| Compound | Symmetry | Theory | Energy relative to the P21/m structure [meV/atom] |
|---|---|---|---|
| CaAs2 | C2/m | SevenNet-0 (machine-learned potential) | 25.02 |